* Rb5KO3 (P2/m, no. 10): r²SCAN+rVV10 computed Eg^dir 1.84 eV
* Nb2Si2O8(SO4) (Cc, no. 9): HSE06 hybrid DFT computed Eg 4.8 eV
* KCuF6 (C2/m, no. 12): r2SCAN meta-GGA first-neighbor distance r(Cu–F) 1.76 Å, first-neighbor distance r(K–F) 2.85 Å
* Sc2TaPd9 (P4/mmm): r2SCAN meta-GGA average Bader charge of Sc 1.66 e, average Bader charge of Ta 1.62 e, average Bader charge of Pd -0.55 e
* Hf3NiIr2GaAl2 (Amm2): r2SCAN meta-GGA avg. Bader vol. (Hf) 13.2 Å³, avg. Bader vol. (Ni) 21.3 Å³, avg. Bader vol. (Ir) 26.5 Å³, avg. Bader vol. (Ga) 15.8 Å³, avg. Bader vol. (Al) 8.8 Å³
* V6FeNi (Pm-3, no. 200): r2SCAN meta-GGA orbital-resolved DOS at EF for V 3d (eV⁻¹ per V atom) 0.68, orbital-resolved DOS at EF for Fe 3d (eV⁻¹ per Fe atom) 0.38, orbital-resolved DOS at EF for Ni 3d (eV⁻¹ per Ni atom) 0.66
* Na2YAcSe4 (P2/m): r²SCAN+rVV10 DOS effective mass md* of the conduction band 0.69 m_0, conduction-band effective DOS at room temperature 1.4e+19 cm^-3, energy of the next conduction band above the lowest one 0.13 eV, hole effective mass 1.4 m_0, hole density-of-states effective mass 3.7 m_0, effective density of states at the valence band edge at room temperature 1.8e+20 cm^-3
* Y4Mg5In (C2/m, no. 12): r2SCAN meta-GGA resistivity–mean free path product along the worst axis 26.6 ×10⁻¹⁶ Ω m², transport spin polarization 2 %
* Y4SbSe2 (Cmcm, no. 63): r²SCAN+rVV10 resistivity–mean free path product along the worst axis 37.6 ×10⁻¹⁶ Ω m²
* BiZnIn2O6 (R3, no. 146): r2SCAN meta-GGA bulk modulus B 154 GPa
* K3CrPu2Se6 (C2/m, no. 12): r²SCAN+rVV10 principal EFG component Vzz at the Cr site 0.33 ×10²¹ V/m², electric field gradient asymmetry η at the chromium nucleus 0.29, Cr NQCC (absolute value) 1.21 MHz, highest nuclear quadrupole resonance frequency of chromium 0.611 MHz
* C4H14N3O12S2Tb (P-1, no. 2): r²SCAN+rVV10 shifted to the HSE06 gap long-wavelength refractive index 1.64, high-frequency dielectric constant 2.68, refractive index at 589 nm 1.66, optical anisotropy Δn in the long-wavelength limit 0.026, birefringence Δn at 589 nm 0.028, Abbe number Vd 43